compound & space group & method & result \\
\hline
CBr2Te4 & Pna21 & rVV10 & theoretical direct band gap 0.657 eV \\
Sn3Ti2Se7Te3 & P3m1 & LDA & near-Fermi-level density of states (DOS, window half-width ≈ 0.4 eV) 0.410 states/eV per atom \\